Ag₂O₃ (space group Fdd2, No. 43) (applied [010]–[001] shear of +1.12%) was studied in r2SCAN, where its calculated E_g^dir equals 0.825 eV.